Calculated properties

DD-r2SCAN + one-dimensional multiphonon theory with HSE06 coupling gives Ge on Si's site next to interstitial N in diamond cubic Si (space group Fd-3m) (net spin 1 μB at charge 0 and 0 μB at charge -1, in a metastable form at charge -1) (remark: such values missed their lab check badly, and real capture can be far faster) an electron capture cross-section σ_n at 300 K via direct multiphonon emission, defect charge q = 0 before capture of 4.7e-14 cm².
HISS predicts that Zr on Ga's site next to a vacancy of Ga in beta-Ga2O3 (space group C2/m) (on the Ga site with 4 O neighbours at a mean 1.84 Å and the Ga site with 4 O neighbours at a mean 1.84 Å, net spin 1 μB at charge -1 and 0 μB at charge -2, in a metastable form at charge -1) (remark: it has rearranged away from the named sites; one charge is never the lowest (negative U); the host also self-traps holes; such barriers missed their lab check, and real ones can be far lower) has a Marcus activation energy for hole capture by the defect in charge state -2 of 0.07 eV.
r2SCAN+rVV10 predicts that one H2 molecule on free-standing graphene with a divacancy whose 4 rim atoms each carry one H (remark: r2SCAN+rVV10 missed its lab check on the few such cases measured; one such state, which may not be the lowest) has an energy of the dissociated, chemisorbed fragments relative to the free molecule of 0.19 eV.
r2SCAN + Landauer transport predicts that Ru solute at the fcc Ir Σ7 (321)[-111] STGB (dopant on Ir site, 1.21 dopant atoms/nm²) (remark: this method missed its lab check on pure metals' clean boundaries; the solute hardly binds there; the solute's site lies off the boundary plane; may not be converged) has a segregation-induced change in GB specific resistance of 0.024 fΩ m², an areal resistance of 0.779 fΩ m², a 1 − T̄ (T̄ = mean electron transmission probability) of 60.9 % and a conductance per area from the Landauer formula of 0.7824 ×10¹⁵ S/m².